Calculated properties

Ba4RhNBr2 (P2/m) by r2SCAN+rVV10 shifted to the HSE06 gap -> refractive index for 589 nm light polarised parallel to the b-axis 2.90, refractive index at 589 nm at 31° to the c axis 2.94, real part of the refractive index at 589 nm with the electric field 13° off the a axis 3.52
Al2Fr3H9 (No. 194) by r2SCAN shifted to the HSE06 gap -> n_o(589 nm) 1.79, RI at 589 nm (along c) 1.82